Simulation summary

We ran DFT-PBEsol on a neutral tantalum interstitial in lutetium scandium tantalum oxide LuScTa2O8 (space group P2) (24-atom cell, from the pure elements) and found that its ΔE_f is 3.95 eV.
When a (110) surface slab of beryllium osmium silicide BeOs2Si (about 8 Å thick (on the ordered crystal's own axes)) is calculated with vdW-DF-cx, the work function is 5.15 eV.
When a neutral selenium-on-sulfur antisite in MoSSe (space group P-6m2) (under +2% of biaxial strain in the (0001) plane, 24-atom cell, from the pure elements) is calculated with DFT (LDA) (remark: doubtful: it includes the strain energy of another functional's geometry), the ΔE_f is 0.58 eV.
When OsSbSe (space group P21/c) is calculated with DFT (LDA), the calculated minimum vertical band gap is 1.252 eV.
When the (110) facet of Mo2Cr intermetallic (space group I4/mmm) (6.5 Å film) is calculated with DFT-r2SCAN (remark: doubtful), the N(E) within ~0.2 eV of E_F is 1.002 states/eV per atom.
When ordered Ta0.5Nb0.5C (space group P-6m2) is calculated with PET-OMAD-S (machine-learned potential), the c44 is 127.0 GPa and the Poisson's ratio (Hill) is 0.354.
When Ge substituting for Ga (site 3 of 4) in InGa2N3 (space group P3m1) (1 in 12) is calculated with DFT (LDA) (remark: doubtful: it includes the strain energy of another functional's geometry), the substitutional energy is 1.68 eV.
When MgIn3 intermetallic (space group I4/mmm) is calculated with DFT-PBE, the N(E) within ~0.2 eV of E_F is 0.438 states/eV per atom and the mean Fermi velocity ⟨v_F⟩ is 12.19 10⁵ m/s.
We ran DFT (LDA) on the (010) facet of zirconium titanium nitride ZrTi2N3 (space group Immm) (6.6 Å film) and found that its N(E) within ~0.2 eV of E_F is 0.374 states/eV per atom.
We ran DFT-PBEsol on the (11-20) facet of GeSiC (space group P3m1) (8.3 Å film) and found that its work function is 4.58 eV.
When the (001) facet of niobium tungsten silicide NbW2Si6 (space group C2/m) (9.0 Å film) is calculated with DFT-PBE, the average nearest-neighbor distance is 2.537 Å, the vertical distance between the film's topmost and bottommost nuclei is 8.141 Å and the minimum nearest-neighbour distance is 2.451 Å.
We ran DFT (LDA) on the (010) facet of ditantalum pentoxide (space group Cmmm) (19.5 Å film) and found that its ionization energy is 5.94 eV.
We ran PBE+D3(BJ) on a neutral missing oxygen atom in seifertite (silicon(IV) oxide) (space group Pbcn) (24-atom cell, Si-rich) and found that its ΔE_f is 2.46 eV.
We ran DFT-PBE on CuAl4 (space group C2/m) and found that its cell length a is 9.198 Å, its unit-cell edge length b is 2.836 Å, its unit-cell edge length c is 6.869 Å, its crystal density is 3.691 g/cm3, its average nearest-neighbor distance is 2.692 Å and its angle β between the conventional lattice vectors a and c is 120.6 degrees.
We ran DFT-PBEsol on the (111) surface of fluorite-type CoSi2 (space group Fm-3m) (18.6 Å film) (remark: doubtful: it includes the strain energy of another functional's geometry) and found that its surface energy is 1.77 J/m2.
We ran DFT-PBE on the (100) facet of hafnium molybdenum silicide HfMoSi (space group Pnma) (10.4 Å film) and found that its N(E) within ~0.2 eV of E_F is 0.649 states/eV per atom.